Calculated properties

ScAg5 (P-62m) / SOGGA11 / mean density of states in a window of roughly ±0.2 eV centred on EF 0.578 states/eV per atom
orthorhombic TiMo₅ (No. 65) / r2SCAN+SOC / mean density of states in a window of roughly ±0.2 eV centred on EF 0.539 states/eV per atom
BaAuSn (P63/mmc) / HSE06 hybrid DFT / mean density of states in a window of roughly ±0.2 eV centred on EF 0.867 states/eV per atom
orthorhombic V₂W₂C₃ (No. 44) / vdW-DF2 / mean density of states in a window of roughly ±0.2 eV centred on EF 0.567 states/eV per atom
tetragonal HfSc₂Ru₃ (No. 123) / AM05 / mean density of states in a window of roughly ±0.2 eV centred on EF 0.665 states/eV per atom
orthorhombic Zr₃VN₄ (No. 25) / r2SCAN+D3(BJ)-ATM / mean density of states in a window of roughly ±0.2 eV centred on EF 0.475 states/eV per atom
tetragonal RuNi₃Si₂ (No. 99) / mBEEF / mean density of states in a window of roughly ±0.2 eV centred on EF 0.524 states/eV per atom
tetragonal TiPd₄ (No. 87), on the lattice of CrPd4 / TASK / mean density of states in a window of roughly ±0.2 eV centred on EF 0.896 states/eV per atom
tetragonal Mo₂RuRh₃Si₂ (No. 107), -2.4% uniaxial strain along [110], other dimensions held / DFT-LDA / mean density of states in a window of roughly ±0.2 eV centred on EF 0.449 states/eV per atom
cubic MgTiCuZn (No. 216), +3% biaxial strain in the (110) plane, other dimensions held / HSE06 hybrid DFT / mean density of states in a window of roughly ±0.2 eV centred on EF 0.432 states/eV per atom / average Fermi velocity 5.341 10⁵ m/s / E_strain 18.31 meV/atom / average in-plane stress (tensile positive) 5.935 GPa
tetragonal MoCuNi₂ (No. 139) / rev-vdW-DF2 / mean density of states in a window of roughly ±0.2 eV centred on EF 1.181 states/eV per atom / average Fermi velocity 1.885 10⁵ m/s
tetragonal TiMnSb (No. 129) / DFT-LDA / mean density of states in a window of roughly ±0.2 eV centred on EF 0.550 states/eV per atom
Hf2TaVC4 (Cmmm), on the lattice of Hf2TaNbC4 / DFT (PBEsol) / mean density of states in a window of roughly ±0.2 eV centred on EF 0.424 states/eV per atom
tetragonal CaPtSiGe₂ (No. 107), +2.4% biaxial strain in the (110) plane / SCAN+rVV10 / mean density of states in a window of roughly ±0.2 eV centred on EF 0.297 states/eV per atom / E_strain 9.341 meV/atom / average in-plane stress (tensile positive) 3.489 GPa
hexagonal InTi₅ (No. 187), at 10 GPa / DFT-LDA / mean density of states in a window of roughly ±0.2 eV centred on EF 0.962 states/eV per atom
orthorhombic MoPd₅ (No. 65) / HSE06 hybrid DFT / mean density of states in a window of roughly ±0.2 eV centred on EF 0.549 states/eV per atom
orthorhombic K₃BiSe₄ (No. 65) / DFT-LDA (remark: doubtful) / mean density of states in a window of roughly ±0.2 eV centred on EF 0.433 states/eV per atom
CuPt (P4/nmm) / AM05 / mean density of states in a window of roughly ±0.2 eV centred on EF 0.828 states/eV per atom / average Fermi velocity 4.233 10⁵ m/s
cubic MgPtAgIn (No. 216) / r2SCAN meta-GGA / mean density of states in a window of roughly ±0.2 eV centred on EF 0.278 states/eV per atom / average Fermi velocity 12.24 10⁵ m/s / unscreened plasma energy averaged over polarisation directions 7.894 eV / ⟨ρλ⟩ (orientational average) 9.712 10⁻¹⁶ Ω m²
cubic CdCoNiPb (No. 216) / DFT-LDA / mean density of states in a window of roughly ±0.2 eV centred on EF 0.921 states/eV per atom / average Fermi velocity 3.464 10⁵ m/s / spin polarization near the Fermi level -10.53 % / largest local spin magnetic moment μ_spin 0.176 μ_B
cubic Ra₂LaMoO₆ (No. 225), -1.5% biaxial strain in the (001) plane, other dimensions held / DFT (PBEsol) / mean density of states in a window of roughly ±0.2 eV centred on EF 0.357 states/eV per atom / E_strain 7.927 meV/atom / average in-plane stress (tensile positive) -5.509 GPa
rhombohedral TiInSeS (No. 160), on the lattice of ZrInSeS / optB88-vdW / mean density of states in a window of roughly ±0.2 eV centred on EF 0.844 states/eV per atom / average Fermi velocity 2.613 10⁵ m/s
SrCuPb (I41md) / HSE06 hybrid DFT / mean density of states in a window of roughly ±0.2 eV centred on EF 0.441 states/eV per atom
ScMoFe4 (F-43m) / DFT (PBEsol) / mean density of states in a window of roughly ±0.2 eV centred on EF 1.478 states/eV per atom / spin polarization near the Fermi level -17.34 % / GH 81.33 GPa / modulus of elasticity (Hill average) 200.7 GPa / elastic stiffness coefficient c11 215.3 GPa / elastic stiffness coefficient c12 81.10 GPa
orthorhombic Sr₂GaGe (No. 38), on the lattice of Ca2GaGe / MN12-L / mean density of states in a window of roughly ±0.2 eV centred on EF 0.412 states/eV per atom / average Fermi velocity 3.005 10⁵ m/s
Ca3Ag2Zn (Cmmm) / LAK / mean density of states in a window of roughly ±0.2 eV centred on EF 0.755 states/eV per atom
orthorhombic Mg₂AuIn (No. 65) / HSE06 hybrid DFT / mean density of states in a window of roughly ±0.2 eV centred on EF 0.235 states/eV per atom / average Fermi velocity 13.13 10⁵ m/s
rhombohedral LaPdGaSn (No. 160) / DFT-LDA / mean density of states in a window of roughly ±0.2 eV centred on EF 0.492 states/eV per atom / average Fermi velocity 5.152 10⁵ m/s
Mg3Sc3Zn2Al (P-62m) / r2SCAN meta-GGA (remark: doubtful) / mean density of states in a window of roughly ±0.2 eV centred on EF 0.648 states/eV per atom
tetragonal LaAg₄Zn₂ (No. 139) / WC / mean density of states in a window of roughly ±0.2 eV centred on EF 0.488 states/eV per atom
tetragonal CaZnGe (No. 129) / DFT (PBEsol) / mean density of states in a window of roughly ±0.2 eV centred on EF 0.190 states/eV per atom / GH 37.91 GPa / modulus of elasticity (Hill average) 93.19 GPa / elastic stiffness coefficient c11 115.8 GPa / elastic stiffness coefficient c12 20.62 GPa / elastic stiffness coefficient c13 36.32 GPa
tetragonal SrPdAl₃ (No. 107) / AM05 / mean density of states in a window of roughly ±0.2 eV centred on EF 0.459 states/eV per atom